Mo3W5N8 [C2/m]
functional: GGA-PBE
remark: doubtful: the cells may differ in a second way, such as a distortion that only some of them made, so their differences needn't come from the stated change
crystal density: 13.45 g/cm3
average nearest-neighbor distance: 2.183 Å
a: 9.893 Å
cell parameter along the b axis: 5.710 Å
unit-cell parameter c: 5.767 Å